Computed values

crystal  space group  method  electronic density of states near the Fermi level (within about 0.2 eV) [states/eV per atom]  arithmetic mean of the Voigt and Reuss shear moduli [GPa]  E$_{Hill}$ [GPa]  c$_{11}$ [GPa]  c$_{12}$ [GPa]  c$_{13}$ [GPa]
SrMoNiP2  I-4m2  PBEsol  0.451  45.48  116.2  187.7  76.59  53.92